DFT results

Compound; Case; Method; Remark; Tensile (+) or compressive (−) surface stress along the cell's 5.27 Å axis [N/m]; Surface stress f⊥ (perpendicular to the 5.27 Å cell edge, positive for tension) [N/m]; Absolute off-diagonal component of the surface stress tensor, with one axis along the 5.27 Å cell edge [N/m]
a free-standing (110) film of 8 cation layers cut from monoclinic (P21/c) Hf0.5Zr0.5O2; Hf and Zr in alternate planes, with 1 H2O taken up on each face per 38 Å² cell; r2SCAN+rVV10; not checked against measurements; -1.98; 0.40; 0.22